Calculated properties

Q: What does r2SCAN give for PdAuZnAl in F$\bar{4}$3m?
A: The free-carrier plasma energy without interband screening is 8.70 eV, the position of the lowest plasmon resonance is 2.31 eV, the optical transparency window width ΔE above the plasmon is 0.00 eV, the plasmonic quality factor −ε$_{1}$/ε$_{2}$ at 633 nm is 7.2, the solar energy absorption of an opaque layer is 21 % and the daylight transmission at 10 nm thickness is 72 %.

Task: estimate the r2SCAN result for Ta$_{5}$NbRu$_{6}$ in Immm.
Answer: free-carrier plasma energy without interband screening 3.77 eV, lowest unscreened intraband plasma energy over electric-field directions 3.30 eV, position of the lowest plasmon resonance 15.32 eV, solar energy absorption of an opaque layer 42 %, daylight transmission at 10 nm thickness 14 % and spectral width of the hyperbolic regime 0.00 eV

Q: What does r2SCAN give for YCu$_{2}$Zn$_{3}$ in P6/mmm?
A: The free-carrier plasma energy without interband screening is 5.69 eV, the lowest unscreened intraband plasma energy over electric-field directions is 5.31 eV, the position of the lowest plasmon resonance is 12.60 eV, the plasmonic quality factor −ε$_{1}$/ε$_{2}$ at 633 nm is 1.3, the solar energy absorption of an opaque layer is 31 % and the daylight transmission at 10 nm thickness is 48 %.

Q: What does r2SCAN give for Ni$_{2}$S$_{3}$ in R$\bar{3}$c?
A: The free-carrier plasma energy without interband screening is 2.05 eV, the lowest unscreened intraband plasma energy over electric-field directions is 1.90 eV, the position of the lowest plasmon resonance is 22.06 eV, the solar energy absorption of an opaque layer is 41 %, the daylight transmission at 10 nm thickness is 23 % and the spectral width of the hyperbolic regime is 0.00 eV.

Q: What does r2SCAN give for RhPdZnGa in F$\bar{4}$3m?
A: The free-carrier plasma energy without interband screening is 5.93 eV, the position of the lowest plasmon resonance is 14.02 eV, the plasmonic quality factor −ε$_{1}$/ε$_{2}$ at 633 nm is 0.11, the solar energy absorption of an opaque layer is 41 %, the daylight transmission at 10 nm thickness is 32 % and the absorptive part ε$_{2}$ of the interband dielectric function averaged from 800 to 2500 nm is 19.

Q: What does r2SCAN give for Sc$_{5}$Ni$_{2}$As in I4/mcm?
A: The free-carrier plasma energy without interband screening is 1.73 eV, the lowest unscreened intraband plasma energy over electric-field directions is 1.58 eV, the position of the lowest plasmon resonance is 14.41 eV, the plasmonic quality factor −ε$_{1}$/ε$_{2}$ at 633 nm is 0.16, the solar energy absorption of an opaque layer is 45 % and the daylight transmission at 10 nm thickness is 35 %.

Task: estimate the r2SCAN result for LaCo$_{3}$Ga$_{2}$ in P6/mmm.
Answer: free-carrier plasma energy without interband screening 2.79 eV, lowest unscreened intraband plasma energy over electric-field directions 2.41 eV, position of the lowest plasmon resonance 14.32 eV, plasmonic quality factor −ε$_{1}$/ε$_{2}$ at 633 nm 0.04, solar energy absorption of an opaque layer 43 % and daylight transmission at 10 nm thickness 22 %

Q: What does r2SCAN give for Ta4AuC3 in P63/mmc?
A: The free-carrier plasma energy without interband screening is 4.21 eV, the lowest unscreened intraband plasma energy over electric-field directions is 2.96 eV, the position of the lowest plasmon resonance is 20.49 eV, the solar energy absorption of an opaque layer is 40 %, the daylight transmission at 10 nm thickness is 20 % and the spectral width of the hyperbolic regime is 0.00 eV.

Task: estimate the r2SCAN result for CaAgGa in Imm2.
Answer: free-carrier plasma energy without interband screening 4.06 eV, lowest unscreened intraband plasma energy over electric-field directions 2.94 eV, position of the lowest plasmon resonance 11.76 eV, plasmonic quality factor −ε$_{1}$/ε$_{2}$ at 633 nm 0.29, solar energy absorption of an opaque layer 39 % and daylight transmission at 10 nm thickness 23 %

Task: estimate the r2SCAN result for Hf$_{3}$Ni$_{8}$Cu in R3m.
Answer: free-carrier plasma energy without interband screening 2.47 eV, lowest unscreened intraband plasma energy over electric-field directions 2.15 eV, position of the lowest plasmon resonance 16.03 eV, plasmonic quality factor −ε$_{1}$/ε$_{2}$ at 633 nm 0.36, solar energy absorption of an opaque layer 36 % and daylight transmission at 10 nm thickness 20 %

Task: estimate the r2SCAN result for Ca$_{2}$NiGa$_{3}$ in P6$_{3}$/mmc.
Answer: free-carrier plasma energy without interband screening 3.85 eV, lowest unscreened intraband plasma energy over electric-field directions 3.17 eV, position of the lowest plasmon resonance 13.48 eV, plasmonic quality factor −ε$_{1}$/ε$_{2}$ at 633 nm 0.27, solar energy absorption of an opaque layer 40 % and daylight transmission at 10 nm thickness 27 %

Task: estimate the r2SCAN result for NbMo2Cr in F-43m.
Answer: free-carrier plasma energy without interband screening 5.83 eV, position of the lowest plasmon resonance 11.04 eV, plasmonic quality factor −ε$_{1}$/ε$_{2}$ at 633 nm 0.11, solar energy absorption of an opaque layer 35 %, daylight transmission at 10 nm thickness 13 % and absorptive part ε$_{2}$ of the interband dielectric function averaged from 800 to 2500 nm 47

Task: estimate the r2SCAN result for BaMg$_{3}$ in Fm$\bar{3}$m.
Answer: free-carrier plasma energy without interband screening 3.06 eV, position of the lowest plasmon resonance 9.59 eV, plasmonic quality factor −ε$_{1}$/ε$_{2}$ at 633 nm 0.20, solar energy absorption of an opaque layer 40 %, daylight transmission at 10 nm thickness 23 % and absorptive part ε$_{2}$ of the interband dielectric function averaged from 800 to 2500 nm 28

Q: What does r2SCAN give for Ca2Pd4AlGe3 in P-4m2?
A: The free-carrier plasma energy without interband screening is 4.99 eV, the lowest unscreened intraband plasma energy over electric-field directions is 3.84 eV, the position of the lowest plasmon resonance is 13.12 eV, the plasmonic quality factor −ε$_{1}$/ε$_{2}$ at 633 nm is 0.81, the solar energy absorption of an opaque layer is 31 % and the daylight transmission at 10 nm thickness is 38 %.

Q: What does r2SCAN give for Sr$_{5}$Cu$_{3}$ in I4/mcm?
A: The free-carrier plasma energy without interband screening is 2.12 eV, the lowest unscreened intraband plasma energy over electric-field directions is 2.07 eV, the position of the lowest plasmon resonance is 6.36 eV, the plasmonic quality factor −ε$_{1}$/ε$_{2}$ at 633 nm is 1.0, the solar energy absorption of an opaque layer is 35 % and the daylight transmission at 10 nm thickness is 48 %.

Task: estimate the r2SCAN result for Mg$_{6}$Ag$_{5}$Sn in Immm.
Answer: free-carrier plasma energy without interband screening 6.17 eV, lowest unscreened intraband plasma energy over electric-field directions 5.79 eV, position of the lowest plasmon resonance 9.72 eV, plasmonic quality factor −ε$_{1}$/ε$_{2}$ at 633 nm 1.1, solar energy absorption of an opaque layer 21 % and daylight transmission at 10 nm thickness 19 %

Q: What does r2SCAN give for Ca$_{3}$Cu$_{2}$Ge$_{3}$ in Cmcm?
A: The free-carrier plasma energy without interband screening is 3.37 eV, the lowest unscreened intraband plasma energy over electric-field directions is 2.79 eV, the position of the lowest plasmon resonance is 13.95 eV, the solar energy absorption of an opaque layer is 52 %, the daylight transmission at 10 nm thickness is 26 % and the spectral width of the hyperbolic regime is 0.00 eV.

Task: estimate the r2SCAN result for Pd$_{5}$SiSb in P4/mmm.
Answer: free-carrier plasma energy without interband screening 4.40 eV, lowest unscreened intraband plasma energy over electric-field directions 4.28 eV, position of the lowest plasmon resonance 16.17 eV, plasmonic quality factor −ε$_{1}$/ε$_{2}$ at 633 nm 0.33, solar energy absorption of an opaque layer 39 % and daylight transmission at 10 nm thickness 28 %

Q: What does r2SCAN give for Mg$_{3}$ZrIn$_{4}$ in I4/mmm?
A: The free-carrier plasma energy without interband screening is 4.66 eV, the lowest unscreened intraband plasma energy over electric-field directions is 4.56 eV, the position of the lowest plasmon resonance is 12.40 eV, the plasmonic quality factor −ε$_{1}$/ε$_{2}$ at 633 nm is 0.03, the solar energy absorption of an opaque layer is 34 % and the daylight transmission at 10 nm thickness is 12 %.

Q: What does r2SCAN give for Y$_{3}$MgRhIr$_{2}$In$_{2}$ in Amm2?
A: The free-carrier plasma energy without interband screening is 3.07 eV, the lowest unscreened intraband plasma energy over electric-field directions is 2.60 eV, the position of the lowest plasmon resonance is 13.79 eV, the plasmonic quality factor −ε$_{1}$/ε$_{2}$ at 633 nm is 0.05, the solar energy absorption of an opaque layer is 41 % and the daylight transmission at 10 nm thickness is 25 %.

Q: What does r²SCAN+rVV10 give for ThSiTe in I4/mmm?
A: The free-carrier plasma energy without interband screening is 3.18 eV, the lowest unscreened intraband plasma energy over electric-field directions is 1.66 eV, the position of the lowest plasmon resonance is 1.18 eV, the optical transparency window width ΔE above the plasmon is 0.00 eV, the solar energy absorption of an opaque layer is 55 % and the daylight transmission at 10 nm thickness is 34 %.

Task: estimate the r2SCAN result for Pt$_{3}$ZnSi$_{5}$ in C2/c.
Answer: free-carrier plasma energy without interband screening 5.11 eV, lowest unscreened intraband plasma energy over electric-field directions 4.76 eV, position of the lowest plasmon resonance 19.95 eV, plasmonic quality factor −ε$_{1}$/ε$_{2}$ at 633 nm 0.35, solar energy absorption of an opaque layer 40 % and daylight transmission at 10 nm thickness 43 %

Q: What does r2SCAN give for Sc4Pt2In5 in P2/m?
A: The free-carrier plasma energy without interband screening is 4.15 eV, the lowest unscreened intraband plasma energy over electric-field directions is 2.70 eV, the position of the lowest plasmon resonance is 12.57 eV, the plasmonic quality factor −ε$_{1}$/ε$_{2}$ at 633 nm is 0.25, the solar energy absorption of an opaque layer is 38 % and the daylight transmission at 10 nm thickness is 28 %.

Q: What does r²SCAN+rVV10 give for CsRb$_{2}$HfBr$_{8}$ in P2/m?
A: The free-carrier plasma energy without interband screening is 1.99 eV, the lowest unscreened intraband plasma energy over electric-field directions is 0.01 eV, the position of the lowest plasmon resonance is 1.82 eV, the interband transition threshold is 3.68 eV, the optical transparency window width ΔE above the plasmon is 1.86 eV and the solar energy absorption of an opaque layer is 77 %.